Zn7PbTl24Cl40 (I-4m2) | HSEsol | computed E_gap with SO coupling: 3.23 eV | mass density: 5.80 g cm⁻³ | signed distance to the hull of all other phases (positive above): 15 meV atom⁻¹
Sr24AlSb8O24B7 (P-6m2) | r2SCANh | computed E_gap with SO coupling: 2.70 eV | mass density: 4.33 g cm⁻³ | signed distance to the hull of all other phases (positive above): 20 meV atom⁻¹
Ca16Ge15O46(CO2) (P-1) | r2SCANh | computed E_gap with SO coupling: 3.59 eV | mass density: 4.99 g cm⁻³ | signed distance to the hull of all other phases (positive above): 137 meV atom⁻¹
ordered Ga2GeTe0.125S0.875 (I-4) | r2SCANh | computed E_gap with SO coupling: 1.41 eV | mass density: 4.73 g cm⁻³ | signed distance to the hull of all other phases (positive above): 19 meV atom⁻¹
Cu15Sr8LiO16 (C2/m) | HSE06 | computed E_gap with SO coupling: 3.25 eV | mass density: 5.40 g cm⁻³ | signed distance to the hull of all other phases (positive above): 12 meV atom⁻¹
(NO2)8NbSb7F48 (Immm) | HSE06 | computed E_gap with SO coupling: 5.74 eV